First-principles data

- the gas-phase dissociative ionization e⁻ + SnEt → Sn + C2H5⁺ + 2 e⁻: PBE0-D3(BJ)//ωB97X-D3(BJ) (remark: not checked against measurements; an atom's spin-orbit lowering may be too small) reaction threshold energy from thermochemistry at 0 K 10.16 eV
- tantalum disilicide [P6<sub>2</sub>22, no. 180]: PBEsol + non-self-consistent spin-orbit coupling on rescaled r²SCAN geometries (remark: not checked against measurements) area-normalized bulk ballistic conductance G<sub>bal</sub>/A along [10-10] at room temperature 0.359 ×10¹⁵ S/m²
- Ge(100)-(2×1) with two H atoms per dimer, one at each end, adsorbed product of the step Ge-H* + SiMe3(NMe2) → Ge-SiMe3* + HNMe2, surface coverage 0.78 nm⁻²: r²SCAN on r²SCAN+rVV10 geometries (remark: the product may have lower forms) adsorbate-induced VL shift vs. the surface before adsorption -0.34 eV
- AlI3 [P21/c]: rev-vdW-DF2 maximum phonon frequency without non-analytical term correction (NAC) 392 cm-1, zero-point vibrational energy (ZPVE) 0.023 eV per atom, vibrational contribution to the molar entropy at 298 K, per mole of formula units 201.0 J/(mol K)
- wurtzite AlN [P63mc], Mg on Al's site, in the growth that favours it most, with chemical potentials relative to the elements of -0.85 eV for Mg and -2.23 eV for Al: r²SCAN with HSE06 band edges (remark: not checked against measurements) defect formation energy of the -1 charge state for E<sub>F</sub> at the valence band edge 3.24 eV, E<sub>form</sub> (E<sub>F</sub> at midgap) 0.44 eV
- solid W(dmamp)2(NtBu)2, molecular crystal, space group P-1, 2 formula units per primitive cell: rev-vdW-DF2 (remark: this method missed its lab check on differences between like compounds) ΔZPE of sublimation -2.8 kJ mol⁻¹
- non-crystalline In–Ga–Zn oxide with [In]:[Ga]:[Zn] = 3:1:1, O atom (bonded to 2 Ga and 1 Zn at 1.83 to 1.97 Å), no defects, quench #4: r²SCAN with semicore states (remark: such values missed their lab check; a learned potential made the glass) ¹⁷O QCC (C_Q) 4.62 MHz
- amorphous In-Zn oxide (In:Zn = 5:1), O atom (bonded to 3 In; 3.55 Å from the defect) at an O vacancy holding two H (charge +2; as one H on metal and a hydroxyl; the missing O was bonded to 4 In and 1 Zn; nearest metals Zn at 2.0 Å, In at 2.3 Å, In at 2.6 Å, In at 2.7 Å and In at 2.8 Å): LAK on r²SCAN geometries (remark: such values missed their lab check; a learned potential made the glass) ¹⁷O QCC (C_Q) 5.23 MHz